TiPt2Se5Te (Cm) by r2SCAN+D3(BJ) => minimum first-shell distance around Te 2.631 Å, d_max from Te to its first coordination shell 2.893 Å
Hg3MgSSe2Te (Cm, No. 8) by r²SCAN => minimum first-shell distance around Te 2.793 Å, d_max from Te to its first coordination shell 2.807 Å
AlPdTe4 (C2/m, No. 12) by r²SCAN => minimum first-shell distance around Te 2.696 Å, d_max from Te to its first coordination shell 2.779 Å